InSe in #58, input structure in space group P21/c | LDA | energy of formation: -0.49 eV per atom [lab value: InSe (rhombohedral, R3m): formation enthalpy = -118 kJ/mol (298 K)]
CdZnSeTe in #156 | MACE-MPA-0 (machine-learned potential) | energy of formation: -0.55 eV per atom